Relaxed structures from a DFT study of these cases:
- the Ti-C pair (Ti on Rh's site and interstitial C) in Rh (Fm-3m); 108-site supercell
- Ti on Rh's site in Rh (Fm-3m); 108-site supercell
- interstitial C in Rh (Fm-3m); 108-site supercell

They can include metastable forms, forms that only their symmetry keeps from distorting, and reference structures, such as a clean host or a free molecule. Many lattices were held, and may come from another functional. Learned potentials proposed many of the starting structures, and made any amorphous part.

A supercell with Ti in place of Rh (107 Rh and 1 Ti atoms), relaxed in r2SCAN:
108
Lattice="0 -11.4155 0 -11.4155 0 0 0 0 -11.4155" pbc="T T T"
Rh 0 -11.408 -11.408
Rh -9.521 -9.513 -11.408
Rh -5.708 -9.513 -11.414
Rh -1.895 -9.513 -11.408
Rh 0 -7.618 -11.408
Rh 0 -3.805 -11.414
Rh -9.521 -11.408 -9.513
Rh -5.708 -11.414 -9.513
Rh -1.895 -11.408 -9.513
Rh -7.616 -9.513 -9.513
Rh -3.799 -9.513 -9.513
Ti 0 -9.513 -9.513
Rh -9.521 -7.618 -9.513
Rh -5.708 -7.612 -9.513
Rh -1.895 -7.618 -9.513
Rh -7.592 -5.69 -9.513
Rh -3.823 -5.69 -9.513
Rh 0 -5.714 -9.513
Rh -9.515 -3.805 -9.513
Rh -5.708 -3.805 -9.513
Rh -1.901 -3.805 -9.513
Rh -7.592 -1.92 -9.513
Rh -3.823 -1.92 -9.513
Rh 0 -1.896 -9.513
Rh 0 -11.408 -7.618
Rh -9.521 -9.513 -7.618
Rh -5.708 -9.513 -7.612
Rh -1.895 -9.513 -7.618
Rh -7.612 -7.61 -7.61
Rh -3.803 -7.61 -7.61
Rh 0 -7.618 -7.618
Rh -9.513 -5.71 -7.61
Rh -5.708 -5.709 -7.606
Rh -1.903 -5.71 -7.61
Rh -7.611 -3.805 -7.606
Rh -3.804 -3.805 -7.606
Rh 0 -3.805 -7.612
Rh -9.513 -1.9 -7.61
Rh -5.708 -1.902 -7.606
Rh -1.903 -1.9 -7.61
Rh -7.612 0 -7.61
Rh -3.803 0 -7.61
Rh -7.592 -9.513 -5.69
Rh -3.823 -9.513 -5.69
Rh 0 -9.513 -5.714
Rh -9.513 -7.61 -5.71
Rh -5.708 -7.606 -5.709
Rh -1.903 -7.61 -5.71
Rh -7.612 -5.71 -5.71
Rh -3.803 -5.71 -5.71
Rh 0 -5.69 -5.69
Rh -9.509 -3.805 -5.709
Rh -5.708 -3.805 -5.706
Rh -1.907 -3.805 -5.709
Rh -7.612 -1.901 -5.71
Rh -3.803 -1.901 -5.71
Rh 0 -1.92 -5.69
Rh -9.513 0 -5.71
Rh -5.708 -0.004 -5.709
Rh -1.903 0 -5.71
Rh 0 -11.414 -3.805
Rh -9.515 -9.513 -3.805
Rh -5.708 -9.513 -3.805
Rh -1.901 -9.513 -3.805
Rh -7.611 -7.606 -3.805
Rh -3.804 -7.606 -3.805
Rh 0 -7.612 -3.805
Rh -9.509 -5.709 -3.805
Rh -5.708 -5.706 -3.805
Rh -1.907 -5.709 -3.805
Rh -7.609 -3.805 -3.805
Rh -3.807 -3.805 -3.805
Rh 0 -3.805 -3.805
Rh -9.509 -1.902 -3.805
Rh -5.708 -1.904 -3.805
Rh -1.907 -1.902 -3.805
Rh -7.611 -0.004 -3.805
Rh -3.804 -0.004 -3.805
Rh -7.592 -9.513 -1.92
Rh -3.823 -9.513 -1.92
Rh 0 -9.513 -1.896
Rh -9.513 -7.61 -1.9
Rh -5.708 -7.606 -1.902
Rh -1.903 -7.61 -1.9
Rh -7.612 -5.71 -1.901
Rh -3.803 -5.71 -1.901
Rh 0 -5.69 -1.92
Rh -9.509 -3.805 -1.902
Rh -5.708 -3.805 -1.904
Rh -1.907 -3.805 -1.902
Rh -7.612 -1.901 -1.901
Rh -3.803 -1.901 -1.901
Rh 0 -1.92 -1.92
Rh -9.513 0 -1.9
Rh -5.708 -0.004 -1.902
Rh -1.903 0 -1.9
Rh -7.612 -7.61 0
Rh -3.803 -7.61 0
Rh -9.513 -5.71 0
Rh -5.708 -5.709 -0.004
Rh -1.903 -5.71 0
Rh -7.611 -3.805 -0.004
Rh -3.804 -3.805 -0.004
Rh -9.513 -1.9 0
Rh -5.708 -1.902 -0.004
Rh -1.903 -1.9 0
Rh -7.612 0 0
Rh -3.803 0 0

A supercell with Ti in place of Rh and interstitial C (1 C, 107 Rh and 1 Ti atoms), relaxed in r2SCAN:
109
Lattice="0 -11.4155 0 -11.4155 0 0 0 0 -11.4155" pbc="T T T"
Ti 0 -9.67 -9.513
Rh -7.606 -9.534 -9.513
Rh -3.809 -9.534 -9.513
Rh -9.428 -7.623 -9.513
Rh -5.708 -7.617 -9.513
Rh -1.987 -7.623 -9.513
C 0 -7.484 -9.513
Rh -7.591 -5.683 -9.513
Rh -3.825 -5.683 -9.513
Rh 0 -5.556 -9.513
Rh -9.49 -3.786 -9.513
Rh -5.708 -3.805 -9.513
Rh -1.925 -3.786 -9.513
Rh -7.583 -1.922 -9.513
Rh -3.832 -1.922 -9.513
Rh 0 -1.899 -9.513
Rh -9.51 -0.006 -9.513
Rh -5.708 0 -9.513
Rh -1.906 -0.006 -9.513
Rh -9.508 -9.539 -7.605
Rh -5.708 -9.518 -7.607
Rh -1.908 -9.539 -7.605
Rh -7.609 -7.613 -7.602
Rh -3.807 -7.613 -7.602
Rh -9.485 -5.681 -7.583
Rh -5.708 -5.712 -7.606
Rh -1.93 -5.681 -7.583
Rh -7.603 -3.801 -7.604
Rh -3.813 -3.801 -7.604
Rh 0 -3.786 -7.587
Rh -9.506 -1.901 -7.604
Rh -5.708 -1.903 -7.605
Rh -1.909 -1.901 -7.604
Rh -7.608 -0.004 -7.607
Rh -3.807 -0.004 -7.607
Rh 0 -0.006 -7.607
Rh 0 -7.623 -7.526
Rh -7.585 -9.516 -5.682
Rh -3.83 -9.516 -5.682
Rh 0 -9.534 -5.704
Rh -9.504 -7.613 -5.706
Rh -5.708 -7.608 -5.712
Rh -1.911 -7.613 -5.706
Rh -7.604 -5.708 -5.702
Rh -3.811 -5.708 -5.702
Rh 0 -5.683 -5.688
Rh -9.506 -3.801 -5.7
Rh -5.708 -3.805 -5.704
Rh -1.909 -3.801 -5.7
Rh -7.61 -1.902 -5.707
Rh -3.805 -1.902 -5.707
Rh 0 -1.922 -5.68
Rh -9.51 -0.004 -5.705
Rh -5.708 -0.009 -5.707
Rh -1.906 -0.004 -5.705
Rh -9.51 -9.518 -3.805
Rh -5.708 -9.514 -3.805
Rh -1.906 -9.518 -3.805
Rh -7.614 -7.608 -3.805
Rh -3.801 -7.608 -3.805
Rh 0 -7.617 -3.805
Rh -9.508 -5.712 -3.805
Rh -5.708 -5.709 -3.805
Rh -1.907 -5.712 -3.805
Rh -7.606 -3.805 -3.805
Rh -3.809 -3.805 -3.805
Rh 0 -3.805 -3.805
Rh -9.508 -1.903 -3.805
Rh -5.708 -1.904 -3.805
Rh -1.908 -1.903 -3.805
Rh -7.609 -0.009 -3.805
Rh -3.806 -0.009 -3.805
Rh 0 0 -3.805
Rh -7.585 -9.516 -1.928
Rh -3.83 -9.516 -1.928
Rh 0 -9.534 -1.907
Rh -9.504 -7.613 -1.904
Rh -5.708 -7.608 -1.898
Rh -1.911 -7.613 -1.904
Rh -7.604 -5.708 -1.909
Rh -3.811 -5.708 -1.909
Rh 0 -5.683 -1.922
Rh -9.506 -3.801 -1.91
Rh -5.708 -3.805 -1.907
Rh -1.909 -3.801 -1.91
Rh -7.61 -1.902 -1.903
Rh -3.805 -1.902 -1.903
Rh 0 -1.922 -1.93
Rh -9.51 -0.004 -1.905
Rh -5.708 -0.009 -1.904
Rh -1.906 -0.004 -1.905
Rh 0 -7.623 -0.085
Rh -9.508 -9.539 -0.005
Rh -5.708 -9.518 -0.003
Rh -1.908 -9.539 -0.005
Rh -7.609 -7.613 -0.009
Rh -3.807 -7.613 -0.009
Rh -9.485 -5.681 -0.028
Rh -5.708 -5.712 -0.005
Rh -1.93 -5.681 -0.028
Rh -7.603 -3.801 -0.006
Rh -3.813 -3.801 -0.006
Rh 0 -3.786 -0.023
Rh -9.506 -1.901 -0.007
Rh -5.708 -1.903 -0.005
Rh -1.909 -1.901 -0.007
Rh -7.608 -0.004 -0.003
Rh -3.807 -0.004 -0.003
Rh 0 -0.006 -0.003

A supercell with Ti in place of Rh and interstitial C (1 C, 107 Rh and 1 Ti atoms), relaxed in r2SCAN:
109
Lattice="0 -11.4155 0 -11.4155 0 0 0 0 -11.4155" pbc="T T T"
Rh -9.516 -9.509 -11.412
Rh -11.411 -7.613 -11.412
Rh -1.893 -11.406 -9.606
Rh -9.511 -11.408 -9.528
Rh -5.718 -11.413 -9.528
Ti -11.386 -9.484 -9.542
Rh -7.617 -9.509 -9.517
Rh -3.831 -9.482 -9.544
Rh -9.516 -7.613 -9.517
Rh -5.715 -7.605 -9.516
Rh -1.895 -7.609 -9.528
Rh -11.411 -5.714 -9.517
Rh -7.592 -5.689 -9.514
Rh -3.827 -5.69 -9.517
Rh -9.507 -3.813 -9.516
Rh -5.717 -3.814 -9.516
Rh -1.9 -3.815 -9.528
Rh -11.385 -1.928 -9.544
Rh -7.592 -1.925 -9.517
Rh -3.848 -1.945 -9.542
Rh -11.323 -11.406 -7.62
Rh -3.907 -11.414 -7.612
Rh -9.511 -9.498 -7.618
Rh -5.718 -9.498 -7.613
Rh -1.893 -9.42 -7.62
Rh -11.401 -7.609 -7.618
Rh -7.613 -7.609 -7.611
Rh -3.814 -7.604 -7.611
Rh -9.511 -5.71 -7.611
Rh -5.708 -5.709 -7.606
Rh -1.903 -5.71 -7.61
Rh -11.4 -3.815 -7.613
Rh -7.612 -3.805 -7.606
Rh -3.817 -3.812 -7.608
Rh -1.901 -2.004 -7.612
Rh -9.507 -1.911 -7.611
Rh -5.715 -1.914 -7.608
Rh -7.612 0 -7.61
C -1.909 -0.007 -7.604
Rh -11.385 -9.482 -5.682
Rh -7.592 -9.508 -5.686
Rh -3.848 -9.484 -5.665
Rh -9.506 -7.603 -5.707
Rh -5.714 -7.599 -5.706
Rh -1.902 -7.604 -5.699
Rh -11.411 -5.69 -5.686
Rh -7.612 -5.709 -5.711
Rh -3.806 -5.709 -5.707
Rh -9.501 -3.811 -5.706
Rh -5.715 -3.812 -5.704
Rh -1.905 -3.812 -5.696
Rh -11.387 -1.945 -5.665
Rh -7.611 -1.903 -5.707
Rh -3.833 -1.931 -5.68
Rh -9.507 0.001 -5.699
Rh -5.715 -0.002 -5.696
Rh -1.901 -11.414 -5.606
Rh -11.4 -11.413 -3.795
Rh -9.507 -9.51 -3.798
Rh -5.717 -9.51 -3.796
Rh -1.9 -9.498 -3.795
Rh -11.413 -7.605 -3.798
Rh -7.611 -7.603 -3.803
Rh -3.807 -7.599 -3.799
Rh -9.505 -5.708 -3.803
Rh -5.71 -5.705 -3.803
Rh -1.907 -5.709 -3.805
Rh -11.413 -3.814 -3.796
Rh -7.608 -3.808 -3.803
Rh -3.809 -3.812 -3.798
Rh -9.501 -1.905 -3.799
Rh -5.715 -1.907 -3.798
Rh -1.905 -1.914 -3.798
Rh -7.612 -0.004 -3.805
Rh -3.817 -0.002 -3.798
Rh -11.411 -9.509 -1.896
Rh -7.592 -9.512 -1.921
Rh -3.827 -9.508 -1.921
Rh -9.51 -7.607 -1.9
Rh -5.71 -7.603 -1.902
Rh -1.902 -7.609 -1.9
Rh -7.613 -5.711 -1.9
Rh -3.801 -5.709 -1.901
Rh 0.001 -5.689 -1.921
Rh -9.505 -3.808 -1.902
Rh -5.71 -3.808 -1.905
Rh -1.907 -3.805 -1.901
Rh -11.411 -1.925 -1.921
Rh -7.612 -1.899 -1.901
Rh -3.806 -1.903 -1.902
Rh -9.511 0 -1.9
Rh -5.708 -0.004 -1.901
Rh -1.903 0 -1.901
Rh -11.401 -11.408 -0.001
Rh -5.715 -9.51 -0.006
Rh -1.895 -9.498 -0.001
Rh -7.613 -7.607 -0.003
Rh -3.805 -7.603 -0.007
Rh -9.51 -5.71 -0.003
Rh -5.71 -5.708 -0.008
Rh -1.902 -5.71 -0.001
Rh -11.413 -3.813 -0.006
Rh -7.611 -3.808 -0.008
Rh -3.807 -3.811 -0.012
Rh -9.506 -1.903 -0.007
Rh -5.714 -1.905 -0.012
Rh -1.902 -1.911 -0.006
Rh -7.613 0 -0.001
Rh -3.814 0.001 -0.006

A supercell with Ti in place of Rh and interstitial C (1 C, 107 Rh and 1 Ti atoms), relaxed in r2SCAN:
109
Lattice="0 -11.4155 0 -11.4155 0 0 0 0 -11.4155" pbc="T T T"
Rh -9.495 -9.538 -11.376
Rh -5.708 -9.517 -11.41
Rh -1.921 -9.538 -11.376
Rh -7.607 -7.611 -11.401
Rh -3.809 -7.611 -11.401
Rh -9.484 -5.681 -11.387
Rh -1.931 -5.681 -11.387
Rh 0 -3.797 -11.4
Rh -9.508 -1.902 -11.412
Rh -1.907 -1.902 -11.412
Rh -7.607 -0.005 -11.414
Rh -3.809 -0.005 -11.414
Rh 0 -0.005 -11.393
Rh 0 -7.605 -11.305
Rh -7.61 -9.516 -9.506
Rh -3.805 -9.516 -9.506
Ti 0 -9.53 -9.511
Rh -9.509 -7.619 -9.505
Rh -5.708 -7.612 -9.512
Rh -1.906 -7.619 -9.505
Rh -7.586 -5.688 -9.506
Rh -3.829 -5.688 -9.506
Rh 0 -5.699 -9.501
Rh -9.512 -3.799 -9.506
Rh -5.708 -3.803 -9.51
Rh -1.904 -3.799 -9.506
Rh -7.588 -1.921 -9.51
Rh -3.827 -1.921 -9.51
Rh 0 -1.897 -9.511
Rh -9.516 -0.002 -9.507
Rh -5.708 -0.001 -9.511
Rh -1.9 -0.002 -9.507
Rh 0 -11.411 -7.618
Rh -9.519 -9.517 -7.621
Rh -5.708 -9.512 -7.613
Rh -1.897 -9.517 -7.621
Rh -7.611 -7.611 -7.61
Rh -3.805 -7.611 -7.61
Rh 0 -7.619 -7.618
Rh -9.509 -5.706 -7.61
Rh -5.708 -5.71 -7.604
Rh -1.906 -5.706 -7.61
Rh -7.608 -3.803 -7.606
Rh -3.808 -3.803 -7.606
Rh 0 -3.802 -7.612
Rh -9.512 -1.901 -7.611
Rh -5.708 -1.902 -7.606
Rh -1.903 -1.901 -7.611
Rh -7.609 -0.003 -7.611
Rh -3.806 -0.003 -7.611
Rh -7.585 -9.515 -5.697
Rh -3.831 -9.515 -5.697
Rh 0 -9.528 -5.723
Rh -9.5 -7.612 -5.719
Rh -5.708 -7.605 -5.709
Rh -1.916 -7.612 -5.719
Rh -7.606 -5.707 -5.716
Rh -3.809 -5.707 -5.716
Rh 0 -5.676 -5.698
Rh -9.506 -3.798 -5.715
Rh -5.708 -3.803 -5.707
Rh -1.909 -3.798 -5.715
Rh -7.61 -1.901 -5.713
Rh -3.805 -1.901 -5.713
Rh 0 -1.917 -5.693
Rh -9.509 -0.006 -5.718
Rh -5.708 -0.007 -5.712
Rh -1.907 -0.006 -5.718
Rh 0 -7.612 -3.908
Rh -9.486 -9.543 -3.835
Rh -5.708 -9.517 -3.81
Rh -1.93 -9.543 -3.835
Rh -7.604 -7.606 -3.817
Rh -3.811 -7.606 -3.817
Rh -9.483 -5.681 -3.832
Rh -5.708 -5.702 -3.808
Rh -1.933 -5.681 -3.832
Rh -7.603 -3.798 -3.807
Rh -3.813 -3.798 -3.807
Rh 0 -3.793 -3.823
Rh -9.505 -1.901 -3.809
Rh -5.708 -1.903 -3.805
Rh -1.91 -1.901 -3.809
Rh -7.605 -0.011 -3.808
Rh -3.811 -0.011 -3.808
Rh 0 -0.006 -3.819
Rh 0 -9.614 -1.896
Rh -7.583 -9.525 -1.923
Rh -3.832 -9.525 -1.923
Rh -9.415 -7.613 -1.899
Rh -5.708 -7.606 -1.9
Rh -2 -7.613 -1.899
C 0 -7.61 -1.907
Rh -7.605 -5.696 -1.9
Rh -3.811 -5.696 -1.9
Rh 0 -5.6 -1.914
Rh -9.498 -3.798 -1.902
Rh -5.708 -3.804 -1.905
Rh -1.917 -3.798 -1.902
Rh -7.612 -1.901 -1.9
Rh -3.803 -1.901 -1.9
Rh 0 -1.921 -1.922
Rh -9.501 -0.006 -1.899
Rh -5.708 -0.006 -1.902
Rh -1.915 -0.006 -1.899
Rh -5.708 -5.706 0
Rh -7.603 -3.798 -0.001
Rh -3.812 -3.798 -0.001
Rh -5.708 -1.901 -0.005
